compound & symmetry & system & theory & remark & result & experiment \\
\hline
CsMnBr3 & P6_3/mmc, #194 & +2% biaxial strain in the (0001) plane & GGA-PBEsol & not the ground state & lattice constant a 7.695 Å; lattice constant c 6.365 Å; density 4.350 g/cm³; mean distance to the nearest neighbour 2.895 Å; shortest distance from Mn to its first shell of neighbours 2.657 Å; longest distance from Mn to its first shell of neighbours 2.657 Å & unstrained CsMnBr3 (CsNiCl3 type, P63/mmc): a = 7.609 Å, density = 4.3 g/cm³ (298 K, pycnometry) \\
WTiMo2Te8 & Imm2 & +2.4% uniaxial strain along [010] & r2SCAN+rVV10 & - & lattice constant a 3.574 Å; lattice constant b 28.74 Å; lattice constant c 6.229 Å; density 7.497 g/cm³; mean distance to the nearest neighbour 2.734 Å; shortest distance from Mo to its first shell of neighbours 2.731 Å & - \\
Mn2HfTeO8 & Cmmm, #65 & no spin & GGA-PBEsol & - & lattice constant a 6.500 Å; lattice constant b 6.464 Å; lattice constant c 6.174 Å; density 6.965 g/cm³; mean distance to the nearest neighbour 1.936 Å & - \\
VFe2Pd6 & Fmmm, #69 & -1% uniaxial strain along [001] & GGA-PBEsol & doubtful & lattice constant a 3.849 Å; lattice constant b 11.25 Å; lattice constant c 11.38 Å; density 10.80 g/cm³; mean distance to the nearest neighbour 2.597 Å; shortest distance from Pd to its first shell of neighbours 2.594 Å & - \\